{"formula": "Co3PtNi2(11-20) surface", "sg": "P3m1", "case": "t_film = 5.1 Å", "xc": "HSEsol", "remark": "doubtful: it includes the strain energy of another functional's geometry", "surface energy σ [J/m2]": 1.97}
{"formula": "BaNiGa2", "sg": "Cmcm", "case": "(001) surface, 10.6 Å film", "xc": "PET-OMat-S (machine-learned potential)", "surface energy σ [J/m2]": 0.66}